r²SCAN+rVV10 gives a surface Rh atom (bonded to 9 Rh, and to Cl of the adsorbate; 0.1 Å above the adsorbate-free surface's top heavy atom; one of 7 alike) beside the adsorbed product of the step WCl4* → WCl3* + Cl* (earlier: WCl5 dissociates at its bond to Cl) on bare Rh(111) (coverage 1.01 per nm²) (remark: the product may have lower forms) a shortest Rh–Rh bond length of 2.64 Å, a longest Rh-Rh bond distance of 2.72 Å and a r(Rh_surf–Cl_ads) of 2.51 Å.